Calculated properties

Q: What does HSE06 + SOC give for the Mg<sub>0.25</sub>Cd<sub>0.75</sub>Te–InSb heterointerface, pseudomorphic on In<sub>0.75</sub>Al<sub>0.25</sub>Sb(110) (remark: this method failed a lab check: barrier for electrons)?
A: The conduction-band offset (second layer minus the first layer) is -0.577 eV.